Calculations on the (010) surface of monoclinic AlNbO4 (top layer AlNbO4, then AlNbO4, from the bulk band edges) with r2SCAN meta-GGA yield a valence band maximum below the vacuum level of 7.31 eV.

Calculations on the (101) surface of CH5B9Br5Cs in P4/nmm (top layer H, then H) with r2SCAN+rVV10 yield a mean of the two principal surface stresses (tension positive) of 0.0 N/m.

With r2SCAN+rVV10, we obtain for C7H6AgNO2 in Pna2_1 an interlayer d-spacing of the bulk of 11.83 Å and a d_min (interlayer, atom to atom) of 2.36 Å.

Calculations on the (10-11) surface of NiMnSe2 in P-3m1 (top layer half a layer of Ni, then Se, from the bulk band edges) with r2SCAN meta-GGA yield a CBM depth below vacuum of 4.94 eV.